DFT results

adsorbate-free Mo (110) facet, I atom (bonded to 3 Mo of the surface) of reacted TiI4 (split into I3Ti (on Mo) and I (on Mo)), coverage 0.89 per nm² by PBEsol ΔSCF on r2SCAN+rVV10 geometries (remark: its lab check passed, but had no case like this; other products may be lower) => core-level I 3d5/2 binding energy (from the Fermi level, calibrated to one measured line) 620.22 eV